DFT results

Task: estimate the HSE06 result for ordered Hf0.5Zr0.5O2 [P-4m2, no. 115].
Answer: computed E_g 5.91 eV

Task: estimate the optB88-vdW result for ordered Sn0.5Si1.5GeC [Pm, no. 6].
Answer: computed E_g 0.00 eV

Q: What does PBEsol give for Sr2CuTeO6 [I4/mmm, no. 139] (at the lattice parameters of Ba2CuTeO6)?
A: The computed E_g is 0.00 eV.

Q: What does mBJ give for In2Ga3AlN6 [Pm, no. 6] (+1.5% (001) biaxial strain, out-of-plane dimension fixed)?
A: The computed E_g is 1.48 eV.